First-principles data

## AlB2N2P (Amm2)
DFT-LDA results
remark: doubtful
hole mass (harmonic mean over directions): 0.591 m_e

## Pb2ZrTiO6 (Pmm2), +2% biaxial strain in the (010) plane, other dimensions held
RPBE results
remark: doubtful: it includes the strain energy of another functional's geometry
energy relative to the unstrained cell: -6.810 meV/atom

## Eu3La3Al22 (Cm)
PBE+U results
largest spin moment on one atom: 6.700 μB

## 1T-vanadium(IV) selenide (P-3m1), with the lattice vectors of PtSe2
PBE+D3(BJ) results
net moment: 0.4 μB/atom